DFT results

aluminum-doped Hf0.5Zr0.5O2, antipolar orthorhombic phase (Pbca), 6.25% of cation sites doped, 1.56% of oxygen sites vacant as compensation, cell and ions relaxed to zero stress, single Hf15Zr15Al2O63 SQS cell / DFT-r2SCAN (remark: not checked against measurements) / calculated bandgap energy (counting any defect levels) 4.2 eV
wurtzite GaN with Sc on 33.3% of the cation sites, (0001) film at -2% biaxial strain, one quasi-random Ga32Sc16N48 cell, lowest unconstrained path found for polarization reversal in 48 formula units / HSE06 on r²SCAN+rVV10 geometries / calculated bandgap energy (at the transition state) 3.5 eV
wz-GaN:Mg,Zr with 16.7% Mg and 16.7% Zr as percentages of all cation sites, cell and ions relaxed to zero stress, single Ga32Mg8Zr8N48 SQS cell / DFT-HSE06 (remark: this method missed its lab check) / calculated bandgap energy (counting any defect levels) 3.0 eV
TiO2 crystallized in the anatase phase, C2/m phase, (101) film, biaxial strain of +2% / r²SCAN+rVV10 (remark: not checked against measurements) / calculated bandgap energy 2.6 eV
stack of two identically oriented MoSi2N4 monolayers in the AbBcBbA BcCaCcB arrangement, site letters run upward through the stack, cations lowercase and anions uppercase / HSE06 on r²SCAN+rVV10 geometries (remark: not checked against measurements) / calculated bandgap energy 2.2 eV
Ge-doped wurtzite GaN with Ge on 18.8% of cation sites and charge-compensating vacancies on 6.25% of cation sites, cell and ions relaxed to zero stress, single Ga36Ge9N48 SQS cell / DFT-PBEsol (remark: the same calculation in HSE06 missed its lab check) / calculated bandgap energy (counting any defect levels) 1.1 eV
anatase TiO2 with 1 Y for Ti and 1 Ta for Ti in 16 formula units, lowest arrangement found, stress-free, space group P1 / r²SCAN+rVV10 (remark: not checked against measurements) / calculated bandgap energy 2.5 eV
perovskite-phase CaTiO3 with 1 magnesium substituted for titanium and 1 oxygen vacancy for every 8 formula units, most stable configuration found, fully relaxed cell, P1 symmetry / DD-PBE0 on r²SCAN+rVV10 geometries (remark: not checked against measurements) / calculated bandgap energy 4.0 eV
rutile TiO2 with 1 Si for Ti in 8 formula units, (110) film clamped to the lattice of RuO2, space group P1 / HSE06 on r²SCAN+rVV10 geometries (remark: not checked against measurements; for one orientation of the dopants) / calculated bandgap energy 3.4 eV
180° domain wall of (010) orientation in HfO2 in its polar orthorhombic Pca2_1 structure, tetragonal pattern unchanged, polar layers kept in register, +1% biaxial strain in the plane normal to the polar axis / HSE06 on r²SCAN+rVV10 geometries (remark: not checked against measurements) / calculated bandgap energy (of a single domain, on the supercell's k-mesh) 6.1 eV / calculated bandgap energy (with the walls, on the supercell's k-mesh) 5.9 eV / VBM shift relative to a single domain 0.21 eV / conduction-band edge shift relative to a single domain 0.03 eV
layered hexagonal ZnO doped with 16.7 cat% Sr, held flat, cell and ions relaxed to zero stress, single Zn40Sr8O48 SQS cell / HSE06 on r²SCAN+rVV10 geometries (remark: this method missed its lab check) / calculated bandgap energy (counting any defect levels) 2.8 eV
P21/c monoclinic phase of HfO2 with Zr dopants occupying 25% of cation sites, cell and ions relaxed to zero stress, single Hf24Zr8O64 SQS cell / DFT-PBEsol / calculated bandgap energy (counting any defect levels) 3.8 eV